First-principles data

Crystal & Space group & Method & Formation energy [eV/atom] \\
\hline
HfIrGa$_{5}$ & P4/mmm & DFT (LDA) & -0.4 \\
ScBi$_{3}$As$_{4}$O$_{16}$ & P2 & DFT-PBEsol & -1.6 \\
ordered Cu$_{4}$Sn$_{0.5}$Si$_{0.5}$ & P4/m & DFT-PBEsol & 0.0 \\
RbAgAu$_{2}$Se$_{2}$ & C2/m & r2SCAN+D3(BJ)-ATM & -0.5 \\